Compound  Space group  Case  Theory  Volume [Å³ per atom]
Ga4Al4P5As3  Pmm2  at 8 GPa  GFN1-xTB (tight binding)  20.1
SrGaBi2  P4/mmm, #123  -  LDA  27.5